DFT results

1. Rb2In2As2O (C2/m, no. 12): DFT-r2SCAN mean interatomic distance between rubidium and its 2 nearest neighbouring atoms 3.088 angstrom